Computed values

## C$_{2}$H$_{4}$ adsorbed on the clean Cu(100) surface, coverage 0.99 per nm², intact
rev-vdW-DF2 results
d$_{min}$(C_ads-Cu_surf): 2.23 angstrom